Calculated properties

Crystal  Symmetry  Method  Energy of formation [eV per atom]
Hf2ON  R-3m  optB86b-vdW  -2.12